Formula, Theory, Remark, Result
1L-ZrSe3 in contact with Bi(0001), r²SCAN+rVV10 with HSE06 band edges, "the sheet didn't stay whole; this method failed a lab check: a barrier's change between two contacts, against spectra", Schottky barrier height for electrons 0.872 eV; Schottky barrier height for holes 0.352 eV
BaSnO3–LaScxY1−xO3 (x = 0.25) heterointerface grown on BaSnO3(001), a dielectric-dependent hybrid + SOC, this method failed a lab check: barrier for electrons, conduction-band edge of the second layer above that of the first layer 4.10 eV
Sb3Ti/a-Al2O3, r²SCAN, a learned potential made the glass, separated-electrode WF 4.36 eV; W_sep (unrelaxed) 0.456 J m⁻²
orthorhombic ScSi(010) contact to monoclinic HfO2(11-1), r²SCAN+rVV10 with HSE06 band edges, this method failed a lab check: a barrier's change between two metals on one substrate, Schottky barrier height for electrons 1.02 eV; Schottky barrier height for holes 4.64 eV
rhombohedral B13C2(01-12) contact to monoclinic Sr2B2O5(100), r²SCAN+rVV10 with HSE06 band edges, this method failed a lab check: a barrier's change between two metals on one substrate, Schottky barrier height for electrons 2.12 eV; Schottky barrier height for holes 4.05 eV
"tetragonal Sn(110) on tetragonal CuAl2(110), lattice match 2", r²SCAN+rVV10, -, work of separation 1.67 J m⁻²; shortest film–substrate distance 2.61 Å; contact potential 0.0837 eV
trigonal Se(10-10) on tetragonal CuGaS2(101), r²SCAN+rVV10, -, work of separation 0.425 J m⁻²; shortest film–substrate distance 2.36 Å; interfacial dipole energy -0.391 eV
Im-3m Na(100) on P21/c Co2Al9(001), r²SCAN+rVV10, -, work of separation 1.09 J m⁻²; shortest film–substrate distance 2.66 Å; contact potential -1.68 eV